We ran HSE06 on Sc3O (#182) and found that its calculated band gap is 0.00 eV. When Hf3TiTa4Si4 (Amm2) is calculated with SG4, the density of states within about 0.4 eV of the Fermi energy is 0.500 states/eV per atom and the energy relative to the composition-weighted average of TiTaSi and HfTaSi in their I4/mmm forms is 8.943 meV atom⁻¹. When K2CuIrH6 (11-20) (#164) (8.4 Å film) is calculated with r2SCAN+D3(BJ), the surface energy is 0.51 J/m². When Cl_O in Sr3AlO (#221) (1 in 8) is calculated with PBEsol, the density of states within about 0.4 eV of the Fermi energy is 0.657 states/eV per atom.